Compound, Case, Theory, Remark, Result
hydroxylated m-HfO2(001) (7.6 bridging OH nm⁻²), "reaction O-H* + O-Ta(NMe2)4* → (O)2Ta(NMe2)3* + HNMe2 (later ligand exchange; following O-H* + Ta(NMe2)5 → O-Ta(NMe2)4* + HNMe2; the grafted Ta is bonded to two O and one OH of the surface), calculated in a cell of 1.06 square nanometers", transition-state theory on rev-vdW-DF2//r2SCAN+rVV10, r2SCAN+rVV10 missed its lab check on barriers; a higher saddle may lie on the way, log10 of the rate constant of crossing the barrier in s⁻¹ (100 °C) 11.0; log10 of the rate constant of crossing the barrier in s⁻¹ (200 °C) 11.5; log10 of the rate constant of crossing the barrier in s⁻¹ (300 °C) 11.9; log10 of the rate constant of crossing the barrier in s⁻¹ (400 °C) 12.1
single Ta atom adsorbed on the Ru(0001) surface at a biaxial tensile strain of 1.5%, -, RPBE, the same calculation in r2SCAN+rVV10 missed its lab check on metal adatoms, adsorption energy from the free atom (negative if bound) -7.316 eV
the gas-phase ligand exchange Ru(Me-amd)2(CO)2 + BCl3 → Ru(Me-amd)Cl(CO)2 + BCl2N(C(CH3)(NCH3))(CH3), "Me-amd: N,N'-dimethylacetamidinate", transition-state theory with Eckart tunneling on PW6B95-D3(BJ)//ωB97X-D3(BJ), "not checked against measurements; overstated, as the saddle lies below the reactants", "log10 of the rate constant in cm³ molecule⁻¹ s⁻¹ (100 °C, high-pressure limit) -13.5; log10 of the rate constant in cm³ molecule⁻¹ s⁻¹ (200 °C, high-pressure limit) -14.1; log10 of the rate constant in cm³ molecule⁻¹ s⁻¹ (300 °C, high-pressure limit) -14.4; log10 of the rate constant in cm³ molecule⁻¹ s⁻¹ (400 °C, high-pressure limit) -14.6"
polar orthorhombic (Pca21) HfO2 with Be on 3.12% of the cation sites and compensating vacancies on 1.56% of the O sites, "(001) epitaxial film, biaxial strain of +2%, alloy modelled by one Hf31BeO63 SQS, spatially uniform switching by oxygen transit through the metal planes, via Pbcm", r2SCAN+rVV10, not checked against measurements, "switching barrier 171.7 meV per formula unit; energy of the reversed state relative to the start, with the dopants left in place 19.1 meV per formula unit; spontaneous polarization (half the charge switched along c) 72.4 μC/cm²"
sapphire (aluminum oxide), "point defect Ru_i, charge state +1, total spin 1/2, approximate point group Ci (-1)", hybrid DFT (HSE06), -, net spin on all the Al atoms 0.00 electrons; net spin on all the O atoms 0.23 electrons; net spin on all the Ru atoms 0.77 electrons
OH-terminated α-cristobalite SiO2(101) bearing 4.9 single Si–OH groups per square nanometer, "surface O atom (bonded to Si, and to Ta of the adsorbate; 0.1 Å above the adsorbate-free surface's top heavy atom) beside the adsorbed product of the step O-Ta(NMe2)4* + O3 → O-Ta(NMe2)3(NMeCH2-OOOH)* (earlier: Ta(NMe2)5 binds at O-H and loses NMe2 as HNMe2), coverage 0.61 × 10¹⁴ cm⁻²", r2SCAN+rVV10, the product may have lower forms, bond length O-Si 1.59 Å; bond length O-Ta (to the adsorbate) 1.99 Å
one Ne atom on free-standing graphene with a divacancy whose 4 rim atoms each carry one H, in its physisorption well, r2SCAN+rVV10, -, net spin moment 0.00 μB
clean Ni(111), "ordered monolayer of the thiol C18H38S (R-SH → RS* + ½ H2, R = octadecyl), areal density 3.85 nm⁻², 1-molecule supercell", rev-vdW-DF2, not checked against measurements; uncertain by about 0.2 μB, change in the ferromagnetic slab's spin moment on coating -0.4 μB per molecule
clean SrO-terminated (001) surface of tetragonal SrTiO3, "etch step CH2F2(g) → CH2F (on 1 O and 1 Sr) + F (on 2 Sr), with the surface's Ti-O and Sr-O parted (CH2F2 breaking its C-F bond), simulation cell with a 1.21 nm² cross-section parallel to the surface", transition-state theory on RPBE//r2SCAN+rVV10, not checked against measurements, "log10 of the rate of crossing the barrier in s⁻¹ (from the gas at 1 Torr, per free site, 25 °C) -29.6; log10 of the rate of crossing the barrier in s⁻¹ (from the gas at 1 Torr, per free site, 250 °C) -16.1; log10 of the rate of crossing the barrier in s⁻¹ (from the gas at 1 Torr, per free site, 600 °C) -8.7"
reaction Rh(cod)(Cp)* → Rh(cod)* + (Cp)* on Rh(211) precovered with 7.9 O per nm², "1.78 nm² cell, cod: 1,5-cyclooctadiene", rev-vdW-DF2, "this method missed its lab check on clean surfaces' barriers; the surface itself rearranges; the layer rearranges into a higher form than its reference, and a lower one may exist; an adsorbate's ring lies on the surface, and has nearly left its metal; the top lies below the separated reactants or products", activation barrier from the adsorbed reactant -0.03 eV
cleavage of AlI3* into AlI2* and I* on Al3Sc(111) with Al/Sc termination and 3.0 preadsorbed Cp per nm², 2.03 nm² of surface per periodic cell, harmonic transition-state theory on r2SCAN+rVV10//rev-vdW-DF2, "the same calculation in rev-vdW-DF2 missed its lab check on clean surfaces' barriers; an adsorbed state may be short-lived; may include a further rebuilding of the surface; may be too fast, as any rise to the separated fragments isn't counted", log10 of the forward rate constant in s⁻¹ (200 °C) 6.6; log10 of the forward rate constant in s⁻¹ (300 °C) 7.6; log10 of the forward rate constant in s⁻¹ (400 °C) 8.4
"NH2/NH-terminated β-Si3N4(0001) (6.0 and 6.0 nm⁻², respectively)", "reaction N-H* + Nb(OEt)5 → N-Nb(OEt)4* + EtOH (first ligand exchange), calculated in a cell of 1.50 square nanometers", transition-state theory on HSE06-D3(BJ)//r2SCAN+rVV10 with a ωB97M-V cluster correction, r2SCAN+rVV10 missed its lab check on barriers; the products lie above the transition state, "log10 of the rate constant of crossing the barrier in s⁻¹ (from the adsorbed state, 100 °C) 1.5; log10 of the rate constant of crossing the barrier in s⁻¹ (from the adsorbed state, 200 °C) 3.9; log10 of the rate constant of crossing the barrier in s⁻¹ (from the adsorbed state, 300 °C) 5.5; log10 of the rate constant of crossing the barrier in s⁻¹ (from the adsorbed state, 400 °C) 6.6"
otherwise clean GaN(10-10), "reaction NH3(g) + C2H5* → NH2* + C2H6(g) (exchange with a surface group; the molecule's H atom bonds to the surface group's C atom, and the rest of the molecule stays on the surface) at a surface Ga atom, a neighbouring N bears H, 1.32 nm² cell", ωB97M-V//r2SCAN+rVV10, not checked against measurements, "adsorption energy before reaction (negative if bound) -1.66 eV; reaction energy (from the separated reactants to the separated products) -0.35 eV; reaction energy (from the separated reactants to the adsorbed products, before desorption) -0.23 eV"
adsorbate-free θ-phase TaN(0001) with Ta as the top layer, "ordered monolayer of the thiol C10H5F17S (R-SH → RS* + ½ H2, R = 1H,1H,2H,2H-perfluorodecyl), areal density 2.69 nm⁻², 1-molecule supercell", rev-vdW-DF2, this kind of calculation missed its lab check; such tilts were far too large, tilt of the tails from the surface normal 50 degrees
S-substituted polar orthorhombic ZrO2 (Pca2_1) with S on 1.56% of the anion sites, "polarization flipped uniformly in a stress-free Zr32O63S cell, Pbcm route with oxygen moving to the other side of the cation planes", DFT (r2SCAN), not checked against measurements, "switching barrier 124.1 meV per formula unit; energy of the reversed state relative to the start, with the dopants left in place 0.1 meV per formula unit; spontaneous polarization (half the charge switched along c) 64.7 μC/cm²"
the reaction cyclo[CH(O)CHCHCHCH]* + O* → cyclo[CCHCH(O)CHCH]* + OH* on Ir(100), -, harmonic transition-state theory on RPBE//rev-vdW-DF2, "the barrier may be too low, as DFT didn't follow the whole path", "log10 of the forward rate constant in s⁻¹ (200 °C, per site at unit coverages) 1.1; log10 of the forward rate constant in s⁻¹ (300 °C, per site at unit coverages) 3.1; log10 of the forward rate constant in s⁻¹ (400 °C, per site at unit coverages) 4.5; log10 of the backward rate constant in s⁻¹ (300 °C, per site at unit coverages) 5.5"
"reactant-side complex (gas-phase ligand exchange, WBr5 + TiCl4 → WBr4Cl + TiBrCl3)", 2S+1 = 2, ωB97X-D3(BJ), -, entropy at 298 K and 1 bar relative to the separated reactants -157.5 J/(mol K); total Hirshfeld charge on the first reactant's atoms 0.03 e; net spin population on the first reactant's atoms 1.00
the reaction Ir(C2H4)2(Cp)* + H* → Ir(C2H4)2* + CpH* on Si-terminated IrSi(011) (axes b < a < c), -, rev-vdW-DF2, "this method missed its lab check; the path may rise further; the barrier may be far too high, as the path may not begin at the reactant's lowest pose; only an estimate, as no saddle converged", activation barrier from the separately adsorbed reactants 1.67 eV
a shorted capacitor of wurtzite Al0.67Sc0.33N (0001) between Mo(110) electrodes, "8 cation planes thick, ordered alloy with zigzag chains of the rarer cation, bcc Mo strained to fit the film, abrupt single-domain model, with 1/3 N removed for each outermost cation at its top interface, polarized away from the top interface", PBEsol with a finer k-mesh on r2SCAN+rVV10 geometries, not checked against measurements; includes any change in the interface's reconstruction, "energy change from the stoichiometric interface (relative to N2 at 0 K, uncorrected) 1.98 eV per N removed"
reaction HCl* → Cl* + H* on Si-terminated MnP-type RhSi(011) (axes b < a < c) precovered with 8.8 Cl per nm², 1.58 nm² of surface per periodic cell, r2SCAN+rVV10//rev-vdW-DF2, not checked against measurements, reaction energy (each species adsorbed separately) -0.66 eV
INT2 structure on the aqueous-phase pathway for Si–Ge scission of Si(OH)3-Ge(GeH3)3 (a molecular model of SiGe) by the OH⁻ anion, "3 further explicit waters, etchant at 1 mol/L, associative path; at this point: with the bond broken and a new group on the center", ωB97M-V/SMD//B3LYP-D4, -, intrinsic atomic orbital charge on the central Si 1.94 e; intrinsic atomic orbital charge on the leaving Ge -0.45 e
gaseous OEt, name: ethoxyl radical, binary-encounter-Bethe (BEB) theory on G0W0 levels//ωB97X-D3(BJ), not checked against measurements; a structure keeps a stray imaginary mode, "electron-impact ionization rate coefficient (Maxwellian electrons, kT = 2 eV) 7.9e-17 m³/s; electron-impact ionization rate coefficient (Maxwellian electrons, kT = 3 eV) 8.4e-16 m³/s; electron-impact ionization rate coefficient (Maxwellian electrons, kT = 5 eV) 6.9e-15 m³/s; electron-impact ionization rate coefficient (Maxwellian electrons, kT = 10 eV) 4.2e-14 m³/s"
Sc at the Σ9 (221)[1-10] symmetric tilt grain boundary in bcc Mo, "substitutional at Mo site, 1.12 solute atoms/nm²", r2SCAN + Landauer transport, this method missed its lab check on pure metals' clean boundaries; may not be converged, specific resistance added to the clean boundary's -0.032 fΩ m²; specific resistance 0.861 fΩ m²; mean electron reflection probability 50.8 %; Landauer conductance per area 0.5893 ×10¹⁵ S/m²
one F atom on free-standing monolayer h-BN with a four-atom hole (one N and its three neighbours), -, transition-state theory on RPBE-D3(0) on r2SCAN+rVV10 geometries, "not checked against measurements; bonds of the sheet break open; a lower site may be missing; only between two bound sites, not for getting free; leaving the opening costs more; rough, by a factor of ten or more; no tunnelling", "log10 of the rate of crossing the barrier through the sheet in s⁻¹ (from where it lands, 25 °C) -0.9; log10 of the rate of crossing the barrier through the sheet in s⁻¹ (from where it lands, 400 °C) 6.7"
[Mn(C6H4O2)(OH)(H2O)2]⁻ in aqueous solution, "distorted trigonal bipyramidal, sextet, ligand bound by 2 phenolic O; ligand, in any protonation state: catecholate", B3LYP-D4/C-PCM with no outer waters, -, highest harmonic wavenumber 3836 cm-1
"thermal ALD of CoSi on Co/Si-terminated CoSi(100) from Co(iPr-amd)2, then SiH3N(CH3)2", "doses: 10 Pa for 2 s then 100 Pa for 10 s, with 5 s purges, iPr-amd: N,N'-diisopropylacetamidinate", a mean-field microkinetic model on r2SCAN+rVV10//rev-vdW-DF2 (worse than guessing on published processes), "this model missed its lab check; growth from the precursor alone may be false; the precursor already loosens a ligand as it lands; the model has no sink for the precursor's carbon, so any that stays limits growth; the precursor may be bound too weakly, as this method favours another spin; the slab's lower magnetic state isn't used; no growth of CoSi, with solid Si3N4 favoured; that may be false, as this functional puts deposition too far uphill; not yet steady", net Co growth per cycle (100 °C) 0.0071 atoms/nm²; net Si growth per cycle (100 °C) 0.014 atoms/nm²; net Co growth per cycle (200 °C) 0.00 atoms/nm²; net Si growth per cycle (200 °C) 0.00 atoms/nm²
zinc oxide, "N_O-N_O complex, charge -1, Cs symmetry, local vibrational mode: the highest of 3, shared by the defect's N and N", PBEsol at r2SCAN's lattice, "its lab check passed, but had no case like this; may lie within the host's longitudinal optical band", harmonic wavenumber 600 cm-1
single S atom on suspended graphene containing a 21.8° pentagon-heptagon tilt grain boundary, -, rev-vdW-DF2 on r2SCAN+rVV10 geometries, "r2SCAN+rVV10 missed the one such barrier measured; bonds of the sheet break open; partly strain, at r2SCAN+rVV10's lattice constant", energy relative to the free atom (at the transition state for passing through) 3.68 eV; energy relative to an adatom on the pristine sheet (at the transition state for passing through) 4.52 eV
Al(CH2CHCH2)(N(CH3)2)* on Al-terminated Ni2Al3(10-11), -, rev-vdW-DF2, -, shortest bond from adsorbate Al to surface Al 2.70 Å; shortest bond from adsorbate C to surface Al 2.04 Å; shortest bond from adsorbate N to surface Al 2.01 Å; longest C-C bond length within the adsorbate 1.55 Å; Al-C bond length within the adsorbate 1.97 Å; Al-N bond length within the adsorbate 1.99 Å
a-InGaO (In:Ga = 2:1), "O atom (bonded to 3 In and 1 Ga; 2.53 Å from the defect) at an O vacancy holding one H (charge -1; as H on metal; the missing O was bonded to 2 In and 1 Ga; nearest metals Ga at 1.9 Å, In at 2.1 Å, In at 2.3 Å, In at 3.2 Å and Ga at 3.3 Å)", HSE06 on r2SCAN geometries, "such values missed their lab check; a learned potential made the glass; metals trap two of the electrons, and in HSE06 such forms are almost never as stable as charge +1", quadrupole coupling C_Q of ¹⁷O 2.46 MHz
the reaction Al(CH3CH(CH2)CH3)2F* → Al(CH3CH(CH2)CH3)F* + CH3CH(CH2)CH3* on Al-terminated D023-ZrAl3(110), -, r2SCAN+rVV10//rev-vdW-DF2, the same calculation in rev-vdW-DF2 missed its lab check, activation barrier from the adsorbed reactant 0.03 eV; energy of the transition state relative to the gas-phase reactant -1.95 eV
(001)-oriented polar orthorhombic Hf0.5Zr0.5O2 (space group Pca2_1) between short-circuited (111)-oriented copper electrodes, "8 cation planes thick, ordered alloy, fcc Cu strained to fit the film, abrupt single-domain model, polarization counted from cubic fluorite, polarized from bottom to top, with one O moved from the film's outermost layer into the electrode at the bottom interface, one per 79 Å², neutral cell", RPBE on r2SCAN+rVV10 geometries, the same calculation in r2SCAN+rVV10 missed its lab check; the moved atom left the layer that it was put in; includes the electrode's rearranging, energy to move that O into the electrode 0.35 eV